First-principles data

Formula & Space group & Case & Method & Remark & Surface energy per unit area [J m-2] \\
\hline
Y6N5F & C2/m & (010) surface plane, 10.3 Å slab & SevenNet-0 (machine-learned potential) & - & 1.87 \\
Au3Ag3Ga & P6_3/m & (10-10) surface plane, 13.1 Å slab & r2SCAN meta-GGA & doubtful: it includes the strain energy of another functional's geometry & 0.84 \\